* Cu2In2Sn [P-3m1, no. 164]: GAM (remark: doubtful: it relaxed to a cell whose proportions differ from the given one's by over 8%) D(E) averaged from about 0.2 eV below to about 0.2 eV above EF 0.357 states/eV per atom
* AgNiP [F-43m, no. 216], on the lattice of CuNiP: WC D(E) averaged from about 0.2 eV below to about 0.2 eV above EF 0.509 states/eV per atom, mean Fermi speed 7.250 10⁵ m/s, largest atomic spin magnetic moment 0.000 μ_B
* YZr3N4 [Pm-3m]: HSE D(E) averaged from about 0.2 eV below to about 0.2 eV above EF 0.211 states/eV per atom
* VRu [Cmmm, no. 65]: GGA-PBEsol D(E) averaged from about 0.2 eV below to about 0.2 eV above EF 1.514 states/eV per atom, mean Fermi speed 2.742 10⁵ m/s
* RhAu [I41/amd, no. 141]: GGA-PBEsol D(E) averaged from about 0.2 eV below to about 0.2 eV above EF 1.295 states/eV per atom, mean Fermi speed 2.822 10⁵ m/s, spin polarisation near the Fermi level -3.64 %, largest atomic spin magnetic moment 0.754 μ_B
* Fr2WOCl5 [I4mm, no. 107], at 4 GPa: r²SCAN+SOC D(E) averaged from about 0.2 eV below to about 0.2 eV above EF 0.419 states/eV per atom
* Ti3VC2P2 [P3m1, no. 156]: GGA-PBEsol D(E) averaged from about 0.2 eV below to about 0.2 eV above EF 0.512 states/eV per atom, G_VRH 121.3 GPa, modulus of elasticity (Hill average) 305.3 GPa, stiffness matrix element C11 304.3 GPa, stiffness matrix element C12 148.3 GPa, stiffness matrix element C13 154.0 GPa
* CaZnGa [P63/mmc]: HSEsol D(E) averaged from about 0.2 eV below to about 0.2 eV above EF 0.362 states/eV per atom, G_VRH 40.21 GPa, modulus of elasticity (Hill average) 94.67 GPa, stiffness matrix element C11 143.7 GPa, stiffness matrix element C12 21.04 GPa, stiffness matrix element C13 29.96 GPa